Computed values

La3Pt4Au2 [C2/m] | DFT (r2SCAN) | volume: 23.2 Å³/atom
Gd3ZnO [Pm-3m] | DFT (r2SCAN) | volume: 21.8 Å³/atom
Nb3Rh2Pd [P4/mmm] | DFT (r2SCAN) | volume: 15.8 Å³/atom
Ni5Pt [P4/mmm] | DFT (r2SCAN) | volume: 11.5 Å³/atom
La5Co2Ni [I4/mcm] | DFT (r2SCAN) | volume: 25.8 Å³/atom
Pd5Cu2Au4 [C2/m] | DFT (r2SCAN) | volume: 15.3 Å³/atom
Rb2VAs2 [Ibam] | r2SCAN+rVV10 | volume: 32.0 Å³/atom
C12H11N3O [P21] | r2SCAN+rVV10 | volume: 9.1 Å³/atom
Mn3Cr3O8 [C2/m] | r2SCAN+U | volume: 10.9 Å³/atom
Hf3Si [Pm-3m] | DFT (r2SCAN) | volume: 19.2 Å³/atom
La3Rh4Ga2 [C2/m] | DFT (r2SCAN) | volume: 21.1 Å³/atom
HfP2S8 [P-4n2] | r2SCAN+rVV10 | volume: 25.1 Å³/atom
CuZn2Ga [Cmcm] | DFT (r2SCAN) | volume: 14.4 Å³/atom
PdAg2Al6 [Immm] | DFT (r2SCAN) | volume: 18.0 Å³/atom
C14H16N2O5S [P-1] | r2SCAN+rVV10 | volume: 9.4 Å³/atom
Fe5NiAl6 [Cmmm] | DFT (r2SCAN) | volume: 12.6 Å³/atom